Calculated properties

We ran PBEsol on the (100) surface of ZnSeF (C2) (6.8 Å film) and found that its specific surface energy is 0.18 J/m².
When the (100) facet of AuPdPtTi (No. 119) (film thickness 5.9 Å) is calculated with r2SCAN+SOC (remark: doubtful: it includes the strain energy of another functional's geometry), the specific surface energy is 2.11 J/m².